Simulation summary

Calculations on SiH3Cl on Co/Si-terminated CoSi(100) at an EtCp precoverage of 1.9 per nm² (supercell area of 1.56 nm²) with rev-vdW-DF2 (remark: it may split as it lands) yield a d(Si_ads–Co_surf), shortest of 2.22 Å, a d(H_ads–Co_surf), shortest of 1.54 Å, a d(Cl_ads–Co_surf), shortest of 2.36 Å, a longest silicon-hydrogen bond length in the adsorbate of 1.85 Å and a d_Si–Cl of the adsorbed species of 2.30 Å.